Calculated properties

- reactant complex of the gas-phase ligand exchange TaCp(CO)4 + AlH3 → TaH(CO)4 + AlH2Cp, S = 0: ωB97X-D3(BJ) Ta-C distance (bond that the reaction breaks) 2.38 Å, Ta-C Mayer bond order (bond that the reaction breaks) 1.98, Al-H distance (bond that the reaction breaks) 1.60 Å, Al-H Mayer bond order (bond that the reaction breaks) 0.94, Ta-H distance (bond that the reaction forms) 4.32 Å, Ta-H Mayer bond order (bond that the reaction forms) 0.00
- bimolecular gas-phase exchange Ta(CH₃)Cl₄ + Al(CH₃)₃ → Ta(CH₃)₂Cl₃ + Al(CH₃)₂Cl: ωB97X-D3(BJ) Ta-C distance (new bond in the first product) 2.14 Å, Ta-C Mayer bond order (new bond in the first product) 1.11, Hirshfeld charge on the Ta in the first product 0.65 e, Al-Cl distance (new bond in the second product) 2.11 Å, Al-Cl Mayer bond order (new bond in the second product) 1.14, Hirshfeld charge on the Al in the second product 0.58 e